First-principles data

wurtzite indium monoantimonide, (11-20) surface plane, 6.9 Å film / DFT (PBEsol) / ionization potential (IP) 4.9 eV [measured: InSb (F-43m): ionisation energy 4.8 eV (sum of gap and electron affinity)]
SnSe2, neutral Se-on-Sn antisite in a sheet, 36-atom cell / DFT (PBE) / electron affinity 5.3 eV
MgCd5 (space group P-62m) / r2SCAN meta-GGA / density of electronic states g(E) within roughly 0.4 eV on either side of the Fermi level 0.262 states/eV per atom / alloy formation energy referenced to the P63/mmc phases of cadmium and magnesium -32.37 meV/atom
Ge7C (space group P-3m1) / optB86b-vdW (remark: doubtful: it includes the strain energy of another functional's geometry) / formation energy per atom 0.4 eV atom⁻¹